DFT results

With GGA-PBE, we obtain for Na2S3Sb2Se in Imm2 a density of 4.134 g/cm³, a mean distance to the nearest neighbour of 2.762 Å, a lattice constant a of 5.617 Å, a lattice constant b of 5.673 Å, a lattice constant c of 11.71 Å and a mean distance from Sb to its 6 nearest neighbours of 2.809 Å.
With GGA-PBE, we obtain for MgPtSiTl in P6_3mc a density of 8.097 g/cm³, a mean distance to the nearest neighbour of 2.689 Å, a lattice constant a of 4.107 Å, a lattice constant c of 12.69 Å and a mean distance from Tl to its 11 nearest neighbours of 3.448 Å.
With GGA-PBE, we obtain for Sc2Ta2AuAg in Cm a density of 10.86 g/cm³, a mean distance to the nearest neighbour of 2.951 Å, a lattice constant a of 12.74 Å, a lattice constant b of 3.064 Å, a lattice constant c of 6.104 Å and a β of the conventional cell of 103.8 °.
Calculations on C2Hf3N2Zr3 in R-3 ((2,2) superlattice) with GGA-PBEsol yield a density of 10.02 g/cm³, a mean distance to the nearest neighbour of 2.253 Å, a lattice constant a of 5.610 Å, a lattice constant c of 31.40 Å, a mean distance from Zr to its 4 nearest neighbours of 2.285 Å and a mean distance from Hf to its 4 nearest neighbours of 2.263 Å.
With GGA-PBEsol, we obtain for Ta2SnPbS4 in P-6m2 (2 + 2 superlattice) a density of 8.143 g/cm³, a mean distance to the nearest neighbour of 2.555 Å, a lattice constant a of 3.305 Å, a lattice constant c of 35.19 Å, a mean distance from Sn to its 2 nearest neighbours of 2.789 Å and a mean distance from Pb to its 2 nearest neighbours of 2.901 Å.
Calculations on Al2GaInP4 in P-4m2 ((1,1) superlattice) with GGA-PBE yield a density of 3.399 g/cm³, a mean distance to the nearest neighbour of 2.411 Å, a lattice constant a of 3.968 Å, a lattice constant c of 11.24 Å, a mean distance from Ga to its 4 nearest neighbours of 2.406 Å and a mean distance from In to its 4 nearest neighbours of 2.543 Å.
With GGA-PBEsol, we obtain for CoNiPd in P3m1 a density of 10.34 g/cm³, a mean distance to the nearest neighbour of 2.469 Å, a lattice constant a of 2.590 Å, a lattice constant c of 6.197 Å and a mean distance from Pd to its 12 nearest neighbours of 2.606 Å.
Calculations on AlAsInSb in Pm ((1,1) superlattice) with GGA-PBE yield a density of 4.724 g/cm³, a mean distance to the nearest neighbour of 2.612 Å, a lattice constant a of 7.587 Å, a lattice constant b of 4.377 Å, a lattice constant c of 7.598 Å and a β of the conventional cell of 109.4 °.
With GGA-PBEsol, we obtain for NiPd in P4/nmm ((2,2) superlattice) a density of 10.92 g/cm³, a mean distance to the nearest neighbour of 2.495 Å, a lattice constant a of 2.659 Å, a lattice constant c of 7.107 Å, a mean distance from Ni to its 12 nearest neighbours of 2.550 Å and a mean distance from Pd to its 12 nearest neighbours of 2.677 Å.
Calculations on AgPt in P3m1 ((4,4) superlattice) with GGA-PBE yield a density of 15.23 g/cm³, a mean distance to the nearest neighbour of 2.825 Å, a lattice constant a of 2.828 Å, a lattice constant c of 19.08 Å, a mean distance from Ag to its 12 nearest neighbours of 2.882 Å and a mean distance from Pt to its 12 nearest neighbours of 2.836 Å.
With r²SCAN, we obtain for HfO8Sn2Zr in P2_1 ((2,2) superlattice) a density of 7.076 g/cm³, a mean distance to the nearest neighbour of 2.067 Å, a lattice constant a of 5.796 Å, a lattice constant b of 4.804 Å, a lattice constant c of 10.80 Å and a β of the conventional cell of 97.71 °.
Calculations on Bi2FeO6Sc in R3 ((2,2) superlattice) with GGA-PBE yield a density of 7.496 g/cm³, a mean distance to the nearest neighbour of 2.071 Å, a lattice constant a of 5.718 Å, a lattice constant c of 28.86 Å, a mean distance from Fe to its 6 nearest neighbours of 2.102 Å and a mean distance from Sc to its 6 nearest neighbours of 2.131 Å.
Calculations on O6RuSn2Zr in R3m with GGA-PBE yield a density of 6.310 g/cm³, a mean distance to the nearest neighbour of 2.078 Å, a lattice constant a of 5.761 Å, a lattice constant c of 14.44 Å and a mean distance from Sn to its 3 nearest neighbours of 2.341 Å.
With r²SCAN, we obtain for ordered GaSb0.75P0.25 in P-43m a density of 5.291 g/cm³, a mean distance to the nearest neighbour of 2.512 Å, a lattice constant a of 5.962 Å and a mean distance from Ga to its 4 nearest neighbours of 2.584 Å.
With rev-vdW-DF2, we obtain for WMoS2Te2 in P3m1 a density of 7.829 g/cm³, a mean distance to the nearest neighbour of 2.532 Å, a lattice constant a of 3.347 Å, a lattice constant c of 13.10 Å and a mean distance from S to its 3 nearest neighbours of 2.435 Å.
Calculations on Li2NbBiO6 in R-3 (1 + 1 superlattice) with GGA-PBE yield a density of 5.907 g/cm³, a mean distance to the nearest neighbour of 1.986 Å, a lattice constant a of 5.266 Å, a lattice constant c of 14.46 Å, a mean distance from Nb to its 6 nearest neighbours of 1.995 Å and a mean distance from Bi to its 6 nearest neighbours of 2.135 Å.
Calculations on K2NbO6Ta in Pmm2 ((2,2) superlattice) with GGA-PBE yield a density of 5.619 g/cm³, a mean distance to the nearest neighbour of 2.103 Å, a lattice constant a of 4.007 Å, a lattice constant b of 5.740 Å, a lattice constant c of 11.51 Å and a mean distance from Nb to its 6 nearest neighbours of 2.027 Å.
With GGA-PBE, we obtain for AlGaAsSb in Pm (2 + 2 superlattice) a density of 4.530 g/cm³, a mean distance to the nearest neighbour of 2.542 Å, a lattice constant a of 8.487 Å, a lattice constant b of 4.239 Å, a lattice constant c of 11.96 Å and a β of the conventional cell of 90.09 °.
With GGA-PBE, we obtain for O4TaY in P2_1 a density of 7.620 g/cm³, a mean distance to the nearest neighbour of 2.047 Å, a lattice constant a of 5.196 Å, a lattice constant b of 5.219 Å, a lattice constant c of 5.418 Å and a β of the conventional cell of 97.93 °. In the lab, O4TaY (phase not stated) shows a density of 7.5 g/cm³ (Nb-activated phosphor).
With r²SCAN, we obtain for ordered PdSi0.5Ge0.5 in P2_1/c ((2,2) superlattice) a density of 8.410 g/cm³, a mean distance to the nearest neighbour of 2.460 Å, a lattice constant a of 6.911 Å, a lattice constant b of 6.285 Å, a lattice constant c of 5.701 Å and a β of the conventional cell of 90.05 °.
With GGA-PBEsol, we obtain for F8MgSr2Zn in P4/mmm ((1,1) superlattice) a density of 4.445 g/cm³, a mean distance to the nearest neighbour of 2.273 Å, a lattice constant a of 3.761 Å, a lattice constant c of 11.01 Å, a mean distance from Mg to its 8 nearest neighbours of 2.243 Å and a mean distance from Zn to its 8 nearest neighbours of 2.244 Å.
Calculations on GePbSiSn in P-4m2 ((2,2) superlattice) with GGA-PBEsol yield a density of 6.109 g/cm³, a mean distance to the nearest neighbour of 2.646 Å, a lattice constant a of 4.340 Å, a lattice constant c of 12.31 Å, a mean distance from Sn to its 4 nearest neighbours of 2.636 Å and a mean distance from Pb to its 4 nearest neighbours of 2.686 Å.
With GGA-PBEsol, we obtain for CoNiPt in P3m1 a density of 14.06 g/cm³, a mean distance to the nearest neighbour of 2.485 Å, a lattice constant a of 2.623 Å, a lattice constant c of 6.199 Å and a mean distance from Pt to its 12 nearest neighbours of 2.630 Å.
With r²SCAN+D3(BJ), we obtain for NbSSeTaTe2 in P3m1 ((2,2) superlattice) a density of 7.379 g/cm³, a mean distance to the nearest neighbour of 2.620 Å, a lattice constant a of 3.533 Å, a lattice constant c of 26.65 Å, a mean distance from S to its 3 nearest neighbours of 2.475 Å and a mean distance from Se to its 3 nearest neighbours of 2.585 Å.
Calculations on Mg2Si in Fm-3m with r²SCAN yield a density of 2.011 g/cm³, a mean distance to the nearest neighbour of 2.740 Å, a lattice constant a of 6.328 Å and a mean distance from Si to its 8 nearest neighbours of 2.740 Å. As measured, it has a density of 1.94 g/cm³ (300 K) and a = 6.338 Å (antifluorite, 298 K).
With GGA-PBEsol, we obtain for Hg2SSe2TeZn2 in P3m1 ((3,3) superlattice) a density of 6.774 g/cm³, a mean distance to the nearest neighbour of 2.493 Å, a lattice constant a of 4.173 Å, a lattice constant c of 41.43 Å, a mean distance from S to its 4 nearest neighbours of 2.495 Å and a mean distance from Te to its 4 nearest neighbours of 2.725 Å.
With GGA-PBE, we obtain for NiAgCu2Al2 in P4mm (2 + 2 superlattice) a density of 7.123 g/cm³, a mean distance to the nearest neighbour of 2.552 Å, a lattice constant a of 3.026 Å, a lattice constant c of 17.70 Å, a mean distance from Ag to its 14 nearest neighbours of 2.881 Å and a mean distance from Ni to its 14 nearest neighbours of 2.687 Å.
Calculations on PbGeZn2O4 in P4mm (1 + 1 superlattice) with rev-vdW-DF2 yield a density of 6.133 g/cm³, a mean distance to the nearest neighbour of 2.068 Å, a lattice constant a of 3.912 Å, a lattice constant c of 8.394 Å, a mean distance from Pb to its 4 nearest neighbours of 2.322 Å and a mean distance from Ge to its 4 nearest neighbours of 2.172 Å.
Calculations on AsNaSe2 in Cm with GGA-PBEsol yield a density of 4.382 g/cm³, a mean distance to the nearest neighbour of 2.485 Å, a lattice constant a of 5.739 Å, a lattice constant b of 5.586 Å, a lattice constant c of 6.070 Å and a β of the conventional cell of 94.80 °.
Calculations on N6NbTa4V in P-6 ((2,2) superlattice) with GGA-PBEsol yield a density of 12.12 g/cm³, a mean distance to the nearest neighbour of 2.053 Å, a lattice constant a of 5.135 Å, a lattice constant c of 11.42 Å, a mean distance from Nb to its 6 nearest neighbours of 2.149 Å and a mean distance from V to its 6 nearest neighbours of 2.098 Å.
Calculations on KLiTaNbO6 in R3 (2 + 2 superlattice) with GGA-PBEsol yield a density of 5.594 g/cm³, a mean distance to the nearest neighbour of 1.996 Å, a lattice constant a of 5.543 Å, a lattice constant c of 27.84 Å, a mean distance from Nb to its 3 nearest neighbours of 1.899 Å and a mean distance from Ta to its 3 nearest neighbours of 1.904 Å.